Calculated properties

Crystal; Space group; System; Theory; Remark; Result
two layers of pseudomorphic Ni on Ru(0001); -; -; PBEsol; the added element's arrangement is assumed; work function 4.97 eV
CoSi2; Fm-3m; (210) surface, fluorite-type structure, 15.4 Å slab, relaxed in the 1×1 cell, cut between atomic planes 0.59 Å apart, with Co outermost on one side and Si on the other; r²SCAN; r2SCAN probably overstates the clean faces' magnetism; "work function (on the side cut with Co outermost) 4.74 eV; work function (on the side cut with Si outermost) 4.96 eV"